First-principles data

At the r2SCAN meta-GGA level, CrIr<sub>2</sub>Rh<sub>3</sub> (P2<sub>1</sub>/m) shows a net spin moment of 0.17 μB/atom.